Calculations on ReSTe (F-43m) with revPBE (remark: doubtful: it includes the strain energy of another functional's geometry) yield an E_f of -0.33 eV atom⁻¹. With DFT (PBE), we obtain for wurtzite GaP an E_f of -0.41 eV atom⁻¹. Experiment gives GaP (F-43m) a formation enthalpy of -101 kJ/mol. Calculations on Al4Te2SeS (P3m1) with PBE+D3(BJ) yield an E_f of -0.48 eV atom⁻¹. With DFT (LDA), we obtain for Ba2CoTaO6 (P4/mmm) an E_f of -3.05 eV atom⁻¹. Calculations on SnSi4C5 (Cm) with optB88-vdW (remark: doubtful: it includes the strain energy of another functional's geometry) yield an E_f of 0.02 eV atom⁻¹. Calculations on TiSiC2 (Pmm2) with rev-vdW-DF2 yield an E_f of 0.26 eV atom⁻¹. Calculations on anatase TiO2 (I41/amd) with DFT (LDA) yield an E_f of -3.40 eV atom⁻¹. In experiments on TiO2 (I41/amd), the formation enthalpy is -939.7 kJ/mol (anatase, 298 K). With DFT (r2SCAN), we obtain for SrSc2TiO6 (R32) (remark: doubtful: it includes the strain energy of another functional's geometry) an E_f of -3.37 eV atom⁻¹.